Q: What does MACE-MPA-0 (machine-learned potential) give for LuNbO2 (space group R-3m)?
A: The bulk modulus B is 205 GPa.